Computed values

At the r2SCAN+rVV10 level, K₂NiP₂ (Cmcm) shows a ρ of 2.77 g/cc, an E_hull (compound itself excluded from the hull) of -31 meV atom⁻¹ and an E_coh of 3.35 eV per atom.
According to DFT-r2SCAN, CaAgCd (Pnma) has a ρ of 5.97 g/cc, an E_hull (compound itself excluded from the hull) of -13 meV atom⁻¹, an E_coh of 2.35 eV per atom and a Fermi-level density of states of 0.45 per eV per atom.
According to DFT-r2SCAN, Nb₃Co₃Sb₄ (I4̄3d) has a ρ of 9.04 g/cc, an E_hull (compound itself excluded from the hull) of 253 meV atom⁻¹ and an E_coh of 4.47 eV per atom.
At the DFT-r2SCAN level, LiNiAsH (P-6m2) shows a ρ of 5.20 g/cc, an E_coh of 3.17 eV per atom and a Fermi-level density of states of 0.299 per eV per atom.
According to r2SCAN+rVV10, Nb₆PdAu (Pm3̄) has a ρ of 10.28 g/cc, an E_hull (compound itself excluded from the hull) of 18 meV atom⁻¹, an E_coh of 6.26 eV per atom and a Fermi-level density of states of 1.39 per eV per atom.
At the DFT-r2SCAN level, RhPdGa (Pnma) shows a ρ of 10.93 g/cc, an E_hull (compound itself excluded from the hull) of 12 meV atom⁻¹, an E_coh of 4.68 eV per atom and a Fermi-level density of states of 0.54 per eV per atom.
At the r2SCAN+rVV10 level, Ba₂SbF₂ (I4/mmm) shows a ρ of 5.35 g/cc, an E_hull (compound itself excluded from the hull) of 32 meV atom⁻¹, an E_coh of 4.79 eV per atom and a Fermi-level density of states of 0.20 per eV per atom.
At the DFT-r2SCAN level, alpha-NaBH₄ (F4̄3m) shows a ρ of 1.14 g/cc, an E_hull (compound itself excluded from the hull) of 16 meV atom⁻¹ and an E_coh of 3.14 eV per atom. In experiments on NaBH4 (Fm-3m), the density is 1074 kg/m³ (298 K).
At the r2SCAN+rVV10 level, LaPS₄ (I4₁/acd) shows a ρ of 3.35 g/cc, an E_hull (compound itself excluded from the hull) of -131 meV atom⁻¹ and an E_coh of 4.68 eV per atom.
According to DFT-r2SCAN, NaSn (Cmcm) has a ρ of 4.24 g/cc, an E_hull (compound itself excluded from the hull) of 50 meV atom⁻¹, an E_coh of 2.38 eV per atom and a Fermi-level density of states of 0.25 per eV per atom.
At the DFT-r2SCAN level, Ba₃In₂N₄ (C2/c) shows a ρ of 6.39 g/cc, an E_hull (compound itself excluded from the hull) of 217 meV atom⁻¹ and an E_coh of 3.79 eV per atom.
According to r2SCAN+rVV10, PbBi₂S₄ (Imma) has a ρ of 6.55 g/cc, an E_hull (compound itself excluded from the hull) of 51 meV atom⁻¹ and an E_coh of 3.40 eV per atom. As measured, PbBi2S4 (galenabismuthite, Pnma) has a density of 7.04 g/cm³ (298 K).
According to r2SCAN+rVV10, K2TeO3 (P63) has a ρ of 3.62 g/cc, an E_hull (compound itself excluded from the hull) of 29 meV atom⁻¹ and an E_coh of 3.80 eV per atom.
According to DFT-HSE06, SrCaZnBiAs (P3m1) has a ρ of 5.56 g/cc and an E_hull (compound itself excluded from the hull) of 197 meV atom⁻¹.
According to r2SCAN+rVV10, Rb₂TeI₂Cl₄ (P1̄) has a ρ of 3.72 g/cc and an E_coh of 2.66 eV per atom.
At the DFT-r2SCAN level, LaAlSn (P3m1) shows a ρ of 5.79 g/cc, an E_coh of 4.28 eV per atom and a Fermi-level density of states of 0.091 per eV per atom.
At the DFT-r2SCAN level, CdHTeF (P6₃) shows a ρ of 4.49 g/cc, an E_hull (compound itself excluded from the hull) of 50 meV atom⁻¹ and an E_coh of 2.70 eV per atom.
At the DFT-r2SCAN level, SrRh₃B₂ (P6/mmm) shows a ρ of 8.56 g/cc and a Fermi-level density of states of 0.20 per eV per atom.
According to r2SCAN+rVV10, KScSeS (P2/m) has a ρ of 3.34 g/cc, an E_hull (compound itself excluded from the hull) of 14 meV atom⁻¹ and an E_coh of 4.69 eV per atom.
At the r2SCAN+rVV10 level, SrRh2Sb2 (I4/mmm) shows a ρ of 7.93 g/cc, an E_coh of 4.57 eV per atom and a Fermi-level density of states of 0.595 per eV per atom.
According to r2SCAN+rVV10, Li2ZnCl4 (Fd-3m) has a ρ of 2.73 g/cc, an E_hull (compound itself excluded from the hull) of -7 meV atom⁻¹ and an E_coh of 3.28 eV per atom.
According to r2SCAN+U, Li₂CoO₂F (P3̄m1) has a ρ of 4.31 g/cc and an E_hull (compound itself excluded from the hull) of 1 meV atom⁻¹.
According to DFT-r2SCAN, ZrTiO₄ (Pc) has a ρ of 5.21 g/cc, an E_hull (compound itself excluded from the hull) of 9 meV atom⁻¹ and an E_coh of 7.15 eV per atom. In the lab, ZrTiO4 (orthorhombic, Pbcn) shows a density of 5.15 g/cm³ (theoretical density from unit cell).
At the DFT-r2SCAN level, Li2NiSi (R-3m) shows a ρ of 3.53 g/cc, an E_coh of 3.50 eV per atom and a Fermi-level density of states of 0.371 per eV per atom.
At the DFT-r2SCAN level, Ta₇Ga (Im3̄m) shows a ρ of 15.76 g/cc, an E_hull (compound itself excluded from the hull) of 69 meV atom⁻¹, an E_coh of 7.37 eV per atom and a Fermi-level density of states of 0.94 per eV per atom.
At the DFT-PBEsol level, LaMg₄Pd₂Pt₂ (I4/mmm) shows a ρ of 8.38 g/cc and a Fermi-level density of states of 0.39 per eV per atom.
At the r2SCAN+D4 level, ZnZrN₂ (R3̄m) shows a ρ of 6.54 g/cc and an E_hull (compound itself excluded from the hull) of 129 meV atom⁻¹.
At the DFT-PBEsol level, Rh₂IrH₂ (I4/mmm) shows a ρ of 14.46 g/cc and a Fermi-level density of states of 1.18 per eV per atom.
At the DFT-r2SCAN level, CsTaWN₄ (P31c) shows a ρ of 6.11 g/cc and an E_coh of 5.99 eV per atom.
At the PBE+D3 level, BaIrN (P4/mmm) shows a ρ of 8.98 g/cc and a Fermi-level density of states of 0.31 per eV per atom.
According to DFT-r2SCAN, Li₁₉Nb₃Rh₂Te₅ (P4mm) has a ρ of 3.47 g/cc, an E_hull (compound itself excluded from the hull) of 26 meV atom⁻¹, an E_coh of 3.13 eV per atom and a Fermi-level density of states of 0.26 per eV per atom.
According to r2SCAN+D4, SeS2 (P-3m1) has a ρ of 3.72 g/cc and an E_hull (compound itself excluded from the hull) of 324 meV atom⁻¹.